{"formula": "zinc-blende aluminum arsenide", "case": "Fe(Al), 1 in 27", "xc": "r2SCAN+rVV10", "substitution energy [eV]": 2.08}
{"formula": "Y3Cu2Ga7", "sg": "C2/m", "case": "Si substituting for Ga (7-fold site), 1 in 21", "xc": "HSE06", "remark": "doubtful: it includes the strain energy of another functional's geometry", "substitution energy [eV]": 0.32}